DFT results

Q: What does DFT (LDA) give for YMnNiGe2 (F222, orthorhombic) (remark: doubtful: it includes the strain energy of another functional's geometry)?
A: The mixing enthalpy with respect to I4/mmm YMn2Ge2 and I4/mmm YNi2Ge2 is 57.38 meV atom⁻¹.